Simulation summary

[rev-vdW-DF2] SrPt₂InSb (strontium platinum indium antimonide) in P2₁/m, (100) facet, slab thickness = 9.4 Å: D(E) averaged from about 0.2 eV below to about 0.2 eV above EF = 0.497 states/eV per atom
[DFT (PBEsol)] NaMgCuF6 in P312, neutral F vacancy, 27-atom cell, from the pure elements: energy of formation = 2.10 eV
[hybrid DFT (HSE06)] Mg-La compound MgLa₂ in Cmcm, (001) facet, slab thickness = 8.6 Å: theoretical band gap Eg = 0.00 eV
[r²SCAN+rVV10] Ti₅Al₂N₃ (titanium aluminum nitride) in R3̄m, Zr incorporated on the Ti sublattice (Zr(Ti)) (site 2 of 3), 1 in every 20 substituted: energy of substitution = 0.56 eV
[DFT (r2SCAN)] Sc₃Sb₂Te in P6₃/mmc, Cl incorporated on the Te sublattice (Cl(Te)), 1 in every 6 substituted: D(E) averaged from about 0.4 eV below to about 0.4 eV above EF = 0.458 states/eV per atom
[DFT (r2SCAN)] HfPtGe in Pnma, (001) surface, 11.5 Å film (remark: doubtful): vacuum work function = 4.21 eV
[r²SCAN+rVV10] Ta-Mo-Fe compound Ta₅Mo₄Fe in P4/mmm: D(E) averaged from about 0.4 eV below to about 0.4 eV above EF = 0.663 states/eV per atom, DOS spin polarization near EF = 6.30 %, maximum site-projected spin moment = 1.734 Bohr magnetons
[DFT (PBEsol)] Ni-Au-In compound Ni₂AuIn in I4̄m2: D(E) averaged from about 0.2 eV below to about 0.2 eV above EF = 0.591 states/eV per atom, average band velocity magnitude at EF = 4.678 10⁵ m/s, Hill-averaged shear modulus GH = 41.12 GPa, aggregate Young's modulus Y (VRH) = 114.1 GPa, elastic constant C11 = 192.9 GPa, elastic constant C12 = 165.9 GPa
[PET-OMAD-S (machine-learned potential)] Ta4Mo3 in R3m, Nb substituting for Mo (next to 1 Mo and 7 Ta), 1 in 12: energy of substitution = 0.40 eV
[hybrid DFT (HSE06)] Cs2NiCl5 in I4mm, (100) surface, 7.2 Å film: average nearest-neighbor distance ⟨dNN⟩ = 2.548 Å, height difference between the highest and lowest nuclei in the film = 6.491 Å, minimum interatomic distance = 2.196 Å
[DFT (r2SCAN)] W₄Mo₂C₃ (tungsten molybdenum carbide) in Cm, (010) facet, slab thickness = 13.5 Å: vacuum work function = 4.55 eV
[DFT (r2SCAN)] Ba-Sn-Bi compound Ba₂SnBi₂ in P4/mbm, (100) facet, slab thickness = 21.0 Å (remark: doubtful): D(E) averaged from about 0.2 eV below to about 0.2 eV above EF = 0.395 states/eV per atom
[DFT (PBEsol)] CsVS₃ (cesium vanadium sulfide), (100)-cut slab, ≈10-Å-thick layer with the outermost S substituted by Se, indices in the ordered crystal's lattice basis: theoretical band gap Eg = 0.28 eV
[DFT-LDA] Sr-Mg-Y compound SrMg₂Y in P4/mmm: D(E) averaged from about 0.2 eV below to about 0.2 eV above EF = 1.115 states/eV per atom, average band velocity magnitude at EF = 2.578 10⁵ m/s
[HSE12s] Cu5Zn2Al in I4/mmm, (100) surface, 9.3 Å film: theoretical band gap Eg = 0.00 eV
[r²SCAN+SOC] Ti₄GaC₂ (titanium gallium carbide) in Cmcm, neutral Ga-on-Ti antisite defect (Ga(Ti)) (14-fold site), 42-atom simulation cell, with respect to the elemental phases: energy of formation = 1.89 eV
[sX-LDA] MgTiO3 in P-1, (100) surface, 10.0 Å film: ionization energy = 6.87 eV
[PET-OMat-S (machine-learned potential)] FePt3Ga in C2/c, (100) surface, 4.4 Å film: surface formation energy = 1.28 J/m²
[BEEF-vdW] antifluorite K₂IrBr₆ (remark: doubtful: it includes the strain energy of another functional's geometry): formation energy per atom = -1.11 eV per atom
[DFT (r2SCAN)] TiRuSi (titanium ruthenium silicide) in P6̄2m: ρ_calc = 6.900 g/cm3, average nearest-neighbor distance ⟨dNN⟩ = 2.489 Å, lattice parameter a = 6.458 Å, unit cell dimension c = 3.538 Å, mean Ru–neighbor distance (12 nearest neighbors) = 2.721 Å
[r²SCAN+SOC] Pt-Ag-Ga compound Pt₂AgGa₂ in P4/mbm, (100) facet, slab thickness = 11.1 Å: surface formation energy = 1.53 J/m²
[optB88-vdW] RhGeTe in Pbca, Bi incorporated on the Te sublattice (Bi(Te)), 1 in every 8 substituted (remark: doubtful: it includes the strain energy of another functional's geometry): energy of substitution = 0.97 eV
[DFT (r2SCAN)] Au3Ag12In in P4/mmm, neutral Kr interstitial, 32-atom cell: D(E) averaged from about 0.4 eV below to about 0.4 eV above EF = 0.249 states/eV per atom
[PET-OMAD-S (machine-learned potential)] Ge₇Si₃ in Cm, neutral Si-on-Ge antisite defect (Si(Ge)) (site 4 of 7), 30-atom host supercell, Si-rich regime: energy of formation = 0.03 eV